Calculated properties

compound  space group  method  result
ScRh4Ge2  #62  r2SCAN  states at the Fermi level per eV per atom of its element (Sc 3d) 0.26; states at the Fermi level per eV per atom of its element (Rh 4d) 0.50; states at the Fermi level per eV per atom of its element (Ge 4s) 0.021; states at the Fermi level per eV per atom of its element (Ge 4p) 0.16
ordered Zr0.5Ti0.5PtSn  #6  r2SCAN shifted to the HSE06 gap  calculated onset above band gap 0.49 eV; onset of direct absorption at 10 per μm 2.06 eV; direct absorption at 589 nm 14 per μm; efficiency of an ideal solar cell 0.5 μm thick by direct absorption 19.5 %
erniggliite (Tl2SnAs2S6)  -  r2SCAN+rVV10  mean Bader basin volume (Tl) 29.2 Å³; mean Bader basin volume (Sn) 15.0 Å³; mean Bader basin volume (As) 19.3 Å³; mean Bader basin volume (S) 27.4 Å³
Li4DyTm3S8  R-3m  r2SCAN  formation energy -2.14 eV/atom
Na2CdHfO4  P2/m  r2SCAN  nearest neighbours (Hf–O) 2.09 Å; nearest neighbours (Cd–O) 2.28 Å; nearest neighbours (Na–O) 2.36 Å
C12H16Cl4N2O6Pd  #2  r2SCAN+rVV10  electron density of states mass 3.0 m_e; effective density of conduction states at 300 K 1.3e+20 per cm³; distance to the next conduction band 0.19 eV; hole density of states mass 23 m_e; effective density of valence states at 300 K 2.7e+21 per cm³; distance to the next valence band 0.04 eV
BaSi6  Cmcm  r2SCAN  mean interband ε2 from 800 to 2500 nm 15
La4Ni2Al5  #10  r2SCAN  width of hyperbolic range 0.00 eV; mean interband ε2 from 800 to 2500 nm 45